Calculated properties

optPBE-vdW run on L12 Pt₃In finished: density of states N(E) averaged over approximately EF ± 0.4 eV = 0.736 states/eV per atom, largest normal-mode wavenumber at the simulation cell's Brillouin-zone center = 176.5 cm^-1